Computed values

Pt-Rh-Al compound Pt<sub>2</sub>Rh<sub>3</sub>Al<sub>5</sub> (space group P4/mmm, No. 123) by mBEEF (remark: doubtful: it includes the strain energy of another functional's geometry) => formation energy -1.22 eV/atom
HfVBr6 (space group P-31m), spins up-up-down by DFT-LDA (remark: doubtful: the gap is so narrow that the bands may be crossed or inverted) => theoretical band gap 0.08 eV
CoPd7B4 (space group Amm2) by PET-OMat-S (machine-learned potential) (remark: without LO-TO splitting) => highest zone-center phonon frequency 440 cm-1
Ba<sub>4</sub>SrPbN<sub>2</sub>Bi<sub>2</sub> (space group Cmmm, No. 65) by DFT (r2SCAN) (remark: doubtful: two programs disagree under PBEsol) => lattice constant a 10.51 Å, lattice constant b 11.08 Å, lattice constant c 5.487 Å, mean distance from the Pb site to its 2 nearest neighbours 2.706 Å
InScGe<sub>2</sub>O<sub>7</sub> (space group C2/m, No. 12) by revPBE0 => theoretical smallest direct gap 5.595 eV, median energy of the optical transitions 11.66 eV
Mo-W-Rh compound MoW<sub>3</sub>Rh<sub>8</sub> (space group Cm, No. 8), ordered, space group Imm2 by hybrid DFT (HSE06) => density of states within about 0.4 eV of the Fermi level 0.529 states/eV per atom
zirconium tungsten ruthenium silicide Zr<sub>2</sub>WRu<sub>3</sub>Si<sub>3</sub> (space group Amm2, No. 38), (001) biaxial strain, ε = +1.5% by MACE-MPA-0 (machine-learned potential) => energy relative to the unstrained cell 5.847 meV/atom, mean in-plane stress, positive in tension 3.896 GPa
zirconium nickel silicide ZrNi<sub>2</sub>Si<sub>2</sub> (space group I4/mmm, No. 139), (001) biaxial strain, ε = +1% by DFT (r2SCAN) => density of states within about 0.2 eV of the Fermi level 0.520 states/eV per atom, energy relative to the unstrained cell 1.977 meV/atom, mean in-plane stress, positive in tension 2.391 GPa